Calculated properties

At the DD-PBE0 on HSE06 geometries level, Ti on B's site in BN in F-43m (charge 0, spin 1/2, about D2d symmetry, nucleus: B with 4 N at 1.52 to 1.58 Å, 2.62 Å from the atom with the most spin, mean of 8 alike) shows an isotropic ¹¹B hyperfine coupling a of 12.0 MHz, an axial ¹¹B hyperfine coupling b (A∥ = a + 2b) of 1.39 MHz, a quadrupole coupling eQVzz/h of ¹¹B of 0.40 MHz and a net spin on the atom (in its Voronoi cell) of 0.008 electrons.